Calculated properties

We ran PBEsol on a (110)-oriented film of HfCu2In (around 9 Å in thickness) and found that its density of states within about 0.2 eV of the Fermi energy is 0.465 states/eV per atom.

We ran vdW-DF3-opt1 on the (110) surface of Ru4Rh5 in I4/mmm (11.3 Å film) and found that its density of states within about 0.2 eV of the Fermi energy is 1.319 states/eV per atom.

We ran r2SCAN on the (1 0 1) surface of Hf4FeSi in P4/mcc (8.2 Å thick) and found that its density of states within about 0.2 eV of the Fermi energy is 0.959 states/eV per atom.

When the (0 0 1) surface of VIr2Al8 in Immm (11.1 Å thick) is calculated with PBEsol, the density of states within about 0.2 eV of the Fermi energy is 0.464 states/eV per atom.

When MgCuAs in P3m1 is calculated with r2SCAN, the density of states within about 0.2 eV of the Fermi energy is 0.112 states/eV per atom.

When Co2Ag2Cu in C2/m is calculated with HSE06, the density of states within about 0.2 eV of the Fermi energy is 0.271 states/eV per atom, the spin polarization near the Fermi level is -22.25 % and the maximum site-projected spin moment is 2.174 Bohr magnetons.

When a 2D form of NiI3 in R-3 (1L) is calculated with LDA (remark: doubtful: the cells may differ in a second way, such as a distortion that only some of them made, so their differences needn't come from the stated change), the density of states within about 0.2 eV of the Fermi energy is 0.995 states/eV per atom.

When the (1 0 0) surface of HfTi2N in Cmmm (11.4 Å thick) is calculated with HSE06, the density of states within about 0.2 eV of the Fermi energy is 0.378 states/eV per atom.